First-principles data

Within DFT (PBEsol), the (110) surface of zinc-blende CdSe [F-43m] (6.5 Å film) is found to have an avg. NN distance r$_{NN}$ of 2.585 Å, a film thickness (nucleus to nucleus) of 4.634 Å and a shortest interatomic distance d$_{min}$ of 2.568 Å.

Within DFT (PBE), the (001) surface plane of rocksalt ScP [#225] (10.6 Å film) is found to have an avg. NN distance r$_{NN}$ of 2.617 Å, a film thickness (nucleus to nucleus) of 8.133 Å and a shortest interatomic distance d$_{min}$ of 2.576 Å.

Within DFT (PBEsol), the (001) surface plane of Ni (6.9 Å film) is found to have an avg. NN distance r$_{NN}$ of 2.407 Å, a film thickness (nucleus to nucleus) of 5.102 Å and a shortest interatomic distance d$_{min}$ of 2.407 Å.

The (010) surface plane of Co$_{2}$AsSb [#8] (16.4 Å film) was studied in DFT (PBEsol), where its avg. NN distance r$_{NN}$ equals 2.333 Å, its film thickness (nucleus to nucleus) equals 14.97 Å and its shortest interatomic distance d$_{min}$ equals 2.192 Å.